{"compound": "orthorhombic K₅AgO₂Cl₂", "space_group": "Cmmm", "method": "r2SCAN+rVV10", "average QTAIM atomic volume of K [Å3]": 21.0, "average QTAIM atomic volume of Ag [Å3]": 29.2, "average QTAIM atomic volume of O [Å3]": 16.7, "average QTAIM atomic volume of Cl [Å3]": 39.2}
{"compound": "KCuHg2Br6", "space_group": "P1", "method": "r2SCAN+rVV10", "average QTAIM atomic volume of K [Å3]": 22.2, "average QTAIM atomic volume of Cu [Å3]": 15.8, "average QTAIM atomic volume of Hg [Å3]": 25.8, "average QTAIM atomic volume of Br [Å3]": 37.6}